{"formula": "Mo_Cu substitution at the (101)[010] STGB in θ-CuAl₂", "case": "1.08 solute atoms per nm²", "xc": "RPBE", "remark": "not checked against measurements; a lower structure of the clean boundary exists; the functionals disagree on the sign", "E_seg at the most stable site vs. the same site type in bulk CuAl₂ (negative if bound) [eV]": -0.01}